Calculated properties

* Y2GaAl3N6 (P3m1): LDA density 5.568 g/cm³, mean distance to the nearest neighbour 2.135 Å, lattice constant a 3.084 Å, lattice constant c 14.93 Å, mean distance from the Y site to its 6 nearest neighbours 2.302 Å
* Hf3Ti3N4 (R32, No. 155): PET-OMat-S (machine-learned potential) lowest optical phonon at the zone centre (negative if imaginary) 116.4 cm⁻¹
* AlBN2 (R3m, No. 160), +1% biaxial strain in the (0001) plane: GGA-PBE (remark: without LO-TO splitting) highest zone-center phonon 1005 cm-1
* Pb2GaNbO6 (P4/mmm, No. 123): MACE-MPA-0 (machine-learned potential) bulk modulus 160 GPa
* AgBr, nanosheet: vdW-DF mean in-plane Young's modulus of the sheet 4.41 N/m
* CdZnGa4O8 (F-43m, No. 216), -2.4% biaxial strain in the (110) plane: LDA electron effective mass 0.22 m_e
* In3Al3N4P2 (P3m1): r²SCAN formation energy -0.49 eV/atom
* Ca2CuFe2O5 (Cmmm, No. 65): PBE+U volume 12.7 Å³/atom
* AgAu2In (F-43m, No. 216): RPBE volume 19.8 Å³/atom
* Hg5SeTe4 (R3m, No. 160): MACE-MPA-0 (machine-learned potential) bulk modulus 38 GPa
* HfZr2N3 (P-3m1, No. 164), -1% biaxial strain in the (0001) plane: vdW-DF computed band gap 0.00 eV
* VPtS4 (P2/m): WC (remark: doubtful: it includes the strain energy of another functional's geometry) formation energy -0.62 eV/atom
* La2PN (P4/mmm, No. 123): MACE-MPA-0 (machine-learned potential) elastic constant C44 40.50 GPa, Poisson's ratio (Hill average) 0.247, longitudinal speed of sound in a polycrystal 5.183 km/s, transverse speed of sound in a polycrystal 3.006 km/s, elastic Debye temperature 348.1 K
* B2 CoFe (Pm-3m): r²SCAN magnetic moment 2.41 μB/atom [lab value: saturation moment per atom 2.4 μB (nearly complete atomic order)]
* VSnS2Se2 (P3m1), -1.6% biaxial strain in the (0001) plane: LDA magnetic moment 0.17 μB/atom
* ScTaBi2Cl2 (P2/m, No. 10), at 4 GPa: PBE+D3(BJ) volume 22.1 Å³/atom
* Ni5Co4Pd (P4/m, No. 83): MACE-MPA-0 (machine-learned potential) lowest optical phonon at the zone centre (negative if imaginary) 34.91 cm⁻¹
* Mg2SSe (R3m, No. 160): PET-OMAD-S+D3(BJ) (machine-learned potential) volume 23.5 Å³/atom
* In2AlGaO6 (Cm): PBE+D3 computed smallest direct gap 2.219 eV
* delta-MoN (P6_3mc, No. 186): GGA-PBE formation energy -0.43 eV/atom [lab value: MoN (phase not stated): formation enthalpy -70 kJ/mol]
* TiSi (Cmmm, No. 65), +3% biaxial strain in the (001) plane: PET-OMAD-S (machine-learned potential) volume 14.6 Å³/atom
* Al3InAs4 (P-43m), on the lattice of InGa3As4: r²SCAN lowest optical phonon at the zone centre (negative if imaginary) 75.90 cm⁻¹
* InAlO3 (Cm, No. 8), -3% biaxial strain in the (001) plane: LDA volume 10.3 Å³/atom
* Fe5Co2Pd2Ni (Amm2, No. 38), +2% uniaxial strain along [100]: MACE-MPA-0 (machine-learned potential) energy relative to the unstrained cell 1.248 meV/atom, uniaxial stress, positive in tension 1.446 GPa
* Y2ScAlO6 (P4/mmm, No. 123): GGA-PBE formation energy -3.11 eV/atom
* pyrochlore In2Ge2O7, +1.2% biaxial strain in the (001) plane: GGA-PBEsol computed band gap 1.11 eV [lab value: unstrained In2Ge2O7 (C2/m): band gap 4.43 eV]
* Mn3Ni3BiP2 (P-6, No. 174): GGA-PBE density of states within about 0.2 eV of the Fermi level 0.725 states/eV per atom, spin polarisation near the Fermi level -10.46 %, largest spin moment on one atom 2.781 μB
* MgCdZn4O6 (P2/m, No. 10), -0.8% biaxial strain in the (001) plane: GGA-PBE electron effective mass 0.18 m_e
* Ir4GeSi3 (R3, No. 146): PET-OMat-S (machine-learned potential) (remark: without LO-TO splitting) highest zone-center phonon 327 cm-1
* LuCoC2 (Amm2, No. 38): revTPSS density of states within about 0.2 eV of the Fermi level 0.396 states/eV per atom, mean Fermi velocity 2.544 10⁵ m/s
* TiOF (R-3m), -0.5% biaxial strain in the (0001) plane: PET-OMat-S (machine-learned potential) volume 10.5 Å³/atom
* GeSi3 (Pmn21): GW (G0W0@PBE) computed smallest direct gap 1.092 eV